compound; space group; case; method; remark; result; measured
tetragonal Ir5TiSi; P4/mmm, No. 123; (112) slab; r2SCAN; -; E_surf 2.4 J m⁻²; -
monoclinic BiVO4(010)/NdN(100) interface; -; -; r2SCAN+rVV10; -; "work per unit area to separate the interface into two free surfaces 1.05 J m⁻²; shortest interfacial contact distance 2.53 Å; interface dipole potential step ΔV 1.45 eV"; -
InAs/AlSb on In0.75Al0.25As(110); -; -; HSE06+SOC; -; "conduction band offset of AlSb with respect to InAs 0.947 eV; valence band offset of InAs with respect to AlSb -0.327 eV; computed energy gap of InAs 0.361 eV; computed energy gap of AlSb 0.981 eV"; the interface of AlSb with InAs: conduction band offset 1.36 eV (in size, 298 K), valence band offset 0.13 eV (in size)
CsBr(110)/B2O3(01-11) heterostructure; -; -; r2SCAN+rVV10 with HSE06 band edges; -; "valence band offset of CsBr with respect to B2O3 2.67 eV; conduction band offset of CsBr with respect to B2O3 -0.274 eV"; -
Pnma MoO3(100) on P63/mmc WS2(0001); -; -; r2SCAN+rVV10; -; "work per unit area to separate the interface into two free surfaces 0.261 J m⁻²; shortest interfacial contact distance 3.04 Å; interface dipole potential step ΔV 1.66 eV"; -
Fm-3m RbI(110) on R-3m RbLaO2(10-14); -; -; r2SCAN+rVV10 with HSE06 band edges; -; "valence band offset of RbI with respect to RbLaO2 -0.770 eV; conduction band offset of RbI with respect to RbLaO2 -0.910 eV"; -
hexagonal MoS2(0001)/AlGaN2(100) [wurtzite (11-20)] interface; -; -; r2SCAN+rVV10; -; "work per unit area to separate the interface into two free surfaces 0.381 J m⁻²; shortest interfacial contact distance 2.99 Å; interface dipole potential step ΔV -0.177 eV"; -
P42/mnm TiO2(100) on P42/mnm ZnF2(100), fit 3; -; -; r2SCAN+rVV10 with HSE06 band edges; -; "valence band offset of TiO2 with respect to ZnF2 2.34 eV; conduction band offset of TiO2 with respect to ZnF2 -0.443 eV"; -
monoclinic Ta4CN; C2/m, No. 12; -; r2SCAN+rVV10; -; net magnetic moment μ 0.0 μ_B/atom; -
P63/mmc GaS(0001) on P42/mnm TiO2(100); -; -; r2SCAN+rVV10; -; "work per unit area to separate the interface into two free surfaces 0.243 J m⁻²; shortest interfacial contact distance 3.14 Å; interface dipole potential step ΔV -0.0527 eV"; -
P2Ti2O9/GaN stack; -; -; r2SCAN; a learned potential made the glass; "dielectric layer mass density 2.40 g cm⁻³; ε_∞ of the gate dielectric 2.94"; -
BaS(100)/AuBr(001) heterostructure; -; -; r2SCAN+rVV10 with HSE06 band edges; -; "valence band offset of BaS with respect to AuBr 0.246 eV; conduction band offset of BaS with respect to AuBr 0.808 eV"; -
Pm-3m ZrRh3(111) on P63mc AlN(11-20); -; -; r2SCAN+rVV10 with HSE06 band edges; this method failed a lab check: a barrier's change between two metals on one substrate; "n-type Schottky barrier 3.07 eV; p-type Schottky barrier 2.57 eV"; -
PbTiO3/LaSc0.5Al0.5O3 on Ca0.5Pb0.5Zr0.5Ge0.5O3(001); -; -; a dielectric-dependent hybrid+SOC; this method failed a lab check: barrier for electrons; conduction band offset of LaSc0.5Al0.5O3 with respect to PbTiO3 2.78 eV; -
In0.125Ga0.875As0.625Sb0.375/Al0.4375Ga0.5625As0.3125Sb0.6875 on InP(001); -; -; HSE06+SOC; -; "conduction band offset of Al0.4375Ga0.5625As0.3125Sb0.6875 with respect to In0.125Ga0.875As0.625Sb0.375 0.664 eV; valence band offset of In0.125Ga0.875As0.625Sb0.375 with respect to Al0.4375Ga0.5625As0.3125Sb0.6875 -0.0413 eV; computed energy gap of In0.125Ga0.875As0.625Sb0.375 0.596 eV; computed energy gap of Al0.4375Ga0.5625As0.3125Sb0.6875 1.22 eV"; -
VH2(111)/MgO(100) interface; -; -; r2SCAN+rVV10; this method failed a lab check: work of separation; work per unit area to separate the interface into two free surfaces 0.474 J m⁻²; -
Al(100) on top of ferroelectric orthorhombic HfO2(100), coincidence cell 2; -; -; r2SCAN+rVV10 with HSE06 band edges; this method failed a lab check: a barrier's change between two metals on one substrate; "n-type Schottky barrier 1.11 eV; p-type Schottky barrier 4.93 eV"; Al on HfO2: Schottky barrier for electrons 1.28 eV (film)
LaTe(100) on top of LiF(100); -; -; r2SCAN+rVV10 with HSE06 band edges; this method failed a lab check: a barrier's change between two metals on one substrate; "n-type Schottky barrier 5.03 eV; p-type Schottky barrier 6.82 eV"; -
Pnma NdGaO3(001) on Pnma LaGaO3(100); -; -; r2SCAN+rVV10 with HSE06 band edges; 4f levels left out; "valence band offset of NdGaO3 with respect to LaGaO3 0.0622 eV; conduction band offset of NdGaO3 with respect to LaGaO3 0.233 eV"; -
P-3m1 MgO2H2(0001) on Fm-3m NaF(100); -; -; r2SCAN+rVV10 with HSE06 band edges; -; "valence band offset of MgO2H2 with respect to NaF 1.90 eV; conduction band offset of MgO2H2 with respect to NaF -0.389 eV"; -
TiSe2(0001)/Ho(0001) interface, coincidence cell 2; -; -; r2SCAN+rVV10; -; "work per unit area to separate the interface into two free surfaces 2.43 J m⁻²; shortest interfacial contact distance 2.71 Å; work function difference (TiSe2 minus Ho) 2.22 eV"; -
F-43m GaAs(110) on I-42m Cu2CdGeSe4(001), fit 2; -; -; r2SCAN+rVV10; -; "work per unit area to separate the interface into two free surfaces 0.397 J m⁻²; shortest interfacial contact distance 2.41 Å; interface dipole potential step ΔV -0.565 eV"; -
Mo2N(100)/SrHfO3(010) interface, coincidence cell 3; -; -; r2SCAN+rVV10; this method failed a lab check: work of separation; work per unit area to separate the interface into two free surfaces 2.48 J m⁻²; -
Co(0001) on Y2SiO5(001) (X2 oxyorthosilicate structure); -; -; r2SCAN+rVV10 with HSE06 band edges; -; n-type Schottky barrier 2.90 eV; -
Nb deposited on Al2O3; -; -; r2SCAN; a learned potential made the glass; "vacuum work function of the separated metal slab 3.79 eV; unrelaxed work of adhesion 2.51 J m⁻²"; -
rhombohedral TiPbCa2O6; R3, No. 146; -; r2SCAN; -; "elastic shear modulus 55 GPa; elastic modulus 145 GPa"; -
NaF(100)/AgGaS2(110) heterostructure; -; -; r2SCAN+rVV10 with HSE06 band edges; -; "valence band offset of NaF with respect to AgGaS2 -3.48 eV; conduction band offset of NaF with respect to AgGaS2 3.09 eV"; -
orthorhombic V5B6; Cmmm, No. 65; (081) slab; r2SCAN; -; E_surf 3.6 J m⁻²; -
InAs/Al0.3125In0.6875As on In0.75Al0.25As(001); -; -; HSE06+SOC; -; "conduction band offset of Al0.3125In0.6875As with respect to InAs 0.417 eV; valence band offset of InAs with respect to Al0.3125In0.6875As 0.205 eV; computed energy gap of InAs 0.316 eV; computed energy gap of Al0.3125In0.6875As 0.938 eV"; -
ScNbGaC; P-6m2; -; r2SCAN; -; net magnetic moment μ 0.0 μ_B/atom; -
P63/mmc Os(10-11) on 4H SiC(11-20); -; -; r2SCAN+rVV10; -; "shortest interfacial contact distance 2.07 Å; interface dipole potential step ΔV 0.0466 eV"; -
NaCl(110)/Sc2Se3(001) interface; -; -; r2SCAN+rVV10; -; "work per unit area to separate the interface into two free surfaces 0.998 J m⁻²; shortest interfacial contact distance 2.66 Å; interface dipole potential step ΔV -1.34 eV"; -